According to PBEsol, rhombohedral Zn₄La₃Mg [R3̄m, rhombohedral] has a bulk modulus of 52 GPa.
At the TASK level, a neutral Si vacancy (VSi) (site 4 of 5) in monoclinic ordered Ge₁.₅Si₂.₅C₃ [Cm, monoclinic] (42-atom cell) shows a density of states within about 0.4 eV of the Fermi level of 0.079 states/eV per atom.
At the r2SCAN+D3(BJ) level, a P dopant on an O site (PO) (4-fold site) in orthorhombic Nb₄BaO₆ [Cmmm, orthorhombic] (1 in 18) shows a density of states within about 0.4 eV of the Fermi level of 0.268 states/eV per atom.
According to optPBE-vdW, an Y dopant on a La site (YLa) in rhombohedral CuLaO₃ [R3̄c, rhombohedral] (1 in 8) has a density of states within about 0.4 eV of the Fermi level of 0.264 states/eV per atom.
According to optPBE-vdW, Co substituting for Ni in Ti3Ni2Si4 [C2/m] (1 in 8) has a density of states within about 0.4 eV of the Fermi level of 0.587 states/eV per atom.
According to HSE06, a Sn dopant on a Te site (SnTe) in chalcopyrite GaCuTe₂ (1 in 16) (remark: doubtful: it includes the strain energy of another functional's geometry) has a substitution energy of 2.09 eV.
According to PBEsol, Br substituting for Cl in Cs2TiF4Cl2 [C2/m] (1 in 8) has a mean distance from the doped site to its nearest neighbour of 2.571 Å.
According to PBEsol, tetragonal GaZn₂Sc₃ [P4/mmm, tetragonal] has a lowest optical phonon at the zone centre (negative if imaginary) of 110.8 cm⁻¹.
At the PET-OMat-S (machine-learned potential) level, a neutral As-on-P antisite (site 2 of 2) in Ga7P2As5 [Cm] (28-atom cell, from the pure elements) shows a formation energy of 0.16 eV.
According to r2SCAN+D4, an As dopant on a Bi site (AsBi) in tetragonal Sr₂Ca₂SbBiO [I4mm, tetragonal] (1 in 5) has a calculated widest gap near the Fermi level of 1.176 eV and a calculated gap between filled and empty levels of 1.176 eV.
According to r²SCAN, a neutral Ir vacancy (site 2 of 2) in NbWIr6 [P-6m2] (24-atom cell) has a mean outward shift of the defect site's first shell of neighbours of -0.024 Å and a largest shift of a host atom of 0.076 Å.
According to LDA, the (11-20) surface of ZrNb2MoN4 [P3m1] (4.5 Å film) (remark: doubtful: it includes the strain energy of another functional's geometry) has a surface energy of 2.70 J/m².
At the HSE06 level, a neutral Ir vacancy (Vac(Ir)) (site 2 of 3) in tetragonal Ir₄VLa₂Si₃ [P4̄m2, tetragonal] (30-atom cell, from the pure elements) (remark: doubtful: it includes the strain energy of another functional's geometry) shows a formation energy of 3.15 eV.
According to LDA, tetragonal PtPd₅Cr₂ [I4/mmm, tetragonal] (remark: not the ground state) has an elastic Debye temperature of 393.2 K.
At the Stillinger-Weber (force field) level, rhombohedral Zn₄HgSTe₄ [R3m, rhombohedral] shows an elastic constant C44 of 20.50 GPa, a Poisson's ratio (Hill average) of 0.340, a longitudinal speed of sound in a polycrystal of 3.821 km/s, a transverse speed of sound in a polycrystal of 1.879 km/s and an elastic Debye temperature of 208.6 K.
At the r²SCAN level, a neutral H interstitial in Y2Co4Si3P [P4mm] (40-atom cell, from the pure elements) (remark: doubtful) shows a formation energy of 0.24 eV.